First-principles data

trigonal SnSSe (P3m1); SevenNet-l3i5 (machine-learned potential) (remark: doubtful: it includes the strain energy of another functional's geometry); E_f: -0.32 eV per atom